First-principles data

According to r2SCAN, Ba on the Hf site (BaHf) in HfZrO4 in P2_1 (atomically ordered alloy) (remark: this charge state isn't settled) has a net atomic charge of Ba from Bader analysis, defect charge state +4 of 1.58 e, a net atomic charge of Ba from Bader analysis, defect charge state +1 of 1.57 e, a net atomic charge of Ba from Bader analysis, defect charge state 0 of 1.56 e and a net atomic charge of Ba from Bader analysis, defect charge state -2 of 1.53 e.